Mn on In's site at the In core of the 90° Shockley partial in cubic indium(III) phosphide (F-43m) (Burgers vector 1/6⟨112⟩, line along ⟨110⟩, glide plane (111), core structure: glide set, with the double-period reconstruction, one defect per 16.7 Å of line) was studied in r2SCAN meta-GGA (remark: not checked against measurements), where its 0/-1 charge-state transition energy in the bulk crystal, away from the dislocation, referenced to the bulk valence band edge equals 0.17 eV.
Within r2SCAN meta-GGA, N on Si's site at the threading edge (a-type) dislocation in hexagonal carborundum (P6_3mc) (polytype 4H, 1/3⟨11-20⟩(1-100) slip system, ξ = [0001], minimum-energy core among those found, linear defect density of 1 per 10.1 Å) (remark: not checked against measurements) is found to have a +1/0 charge-state transition energy in the bulk crystal, away from the dislocation, referenced to the bulk valence band edge of 1.35 eV and a 0/-1 charge-state transition energy in the bulk crystal, away from the dislocation, referenced to the bulk valence band edge of 1.81 eV.
Fe on Ga's site at the As core of the perfect 60° dislocation in cubic gallium(III) arsenide (F-43m) (Burgers vector 1/2⟨110⟩, line along ⟨110⟩, glide plane (111), core structure: glide set, with a 5/7 ring and a single period, one defect per 16.0 Å of line) was studied in HSE06 on r2SCAN geometries (remark: not checked against measurements; includes the potential of a charged line, which depends on the cell), where its charge transition level ε(+1/-1) at the dislocation core, relative to the bulk VBM equals 0.62 eV.